[rev-vdW-DF2] the reaction (CH3)2NNH2* → N(CH3)2* + NH2* on Ru(0001) precovered with 1.3 PhEt per nm², 1.59 nm² cell, PhEt: ethylbenzene (remark: this method missed its lab check on clean surfaces' barriers; any barrier to entering the layer is left out): energy of the transition state relative to the gas-phase reactant = -1.07 eV
[RPBE//rev-vdW-DF2] reaction CH3OH* → CH3* + OH* on Mo(321) precovered with 1.8 acac per nm², 1.67 nm² cell, acac: acetylacetonate (remark: the layer has a lower arrangement that the search missed; the program warned about an electronic state; any barrier to entering the layer is left out): energy of the transition state relative to the gas-phase reactant = 0.41 eV